Calculated properties

## Fe-Sn compound FeSn4 in P4/mmm, tetragonal, (101) surface plane
RPBE results
*COOH adsorption energy ΔE from RPBE: -0.39 eV
*HCOO adsorption energy ΔE from RPBE: -0.90 eV
RPBE adsorption energy difference (COOH minus HCOO): 0.512 eV

## La-Ag-Al compound La2Ag5Al5 in Pmmm, orthorhombic
RPBE results
*COOH adsorption energy ΔE from RPBE: -1.40 eV
*HCOO adsorption energy ΔE from RPBE: -2.85 eV
RPBE adsorption energy difference (COOH minus HCOO): 1.454 eV

## chalcopyrite AuInTe2(101) surface, slab: large
RPBE results
remark: relaxed again to a volume 9% larger than its try's
*COOH adsorption energy ΔE from RPBE: 0.50 eV
*HCOO adsorption energy ΔE from RPBE: -0.31 eV
RPBE adsorption energy difference (COOH minus HCOO): 0.808 eV

## MnFe4Si3 in Amm2, (100) surface, slab: large
RPBE results
*COOH adsorption energy ΔE from RPBE: -0.84 eV
*HCOO adsorption energy ΔE from RPBE: -1.68 eV
RPBE adsorption energy difference (COOH minus HCOO): 0.845 eV

## Fe7Al3 in C2/m, (510) surface
RPBE results
*COOH adsorption energy ΔE from RPBE: -0.75 eV
*HCOO adsorption energy ΔE from RPBE: -1.36 eV
RPBE adsorption energy difference (COOH minus HCOO): 0.607 eV

## Ca2Cu3Ge5 (calcium copper germanide) in Ibam, orthorhombic, (101) surface plane
RPBE results
*COOH adsorption energy ΔE from RPBE: -0.73 eV
*HCOO adsorption energy ΔE from RPBE: -1.57 eV
RPBE adsorption energy difference (COOH minus HCOO): 0.842 eV

## Co-Ni compound Co3Ni in P6_3/mmc, hexagonal, (0001) surface plane
RPBE results
*COOH adsorption energy ΔE from RPBE: -0.53 eV
*HCOO adsorption energy ΔE from RPBE: -1.01 eV
RPBE adsorption energy difference (COOH minus HCOO): 0.476 eV

## Mn2CoSn in Imm2, (112) surface
RPBE results
remark: relaxed again to an a axis 9% longer than its try's
*COOH adsorption energy ΔE from RPBE: -0.78 eV
*HCOO adsorption energy ΔE from RPBE: -1.39 eV
RPBE adsorption energy difference (COOH minus HCOO): 0.61 eV

## Fe4Al3 in I4/mmm, (001) surface
RPBE results
*COOH adsorption energy ΔE from RPBE: -1.11 eV
*HCOO adsorption energy ΔE from RPBE: -2.52 eV
RPBE adsorption energy difference (COOH minus HCOO): 1.406 eV

## Ho-Fe-Ga compound HoFe6Ga6 in Immm, orthorhombic, (001) surface plane, slab: large
RPBE results
*COOH adsorption energy ΔE from RPBE: -1.90 eV
*HCOO adsorption energy ΔE from RPBE: -2.82 eV
RPBE adsorption energy difference (COOH minus HCOO): 0.915 eV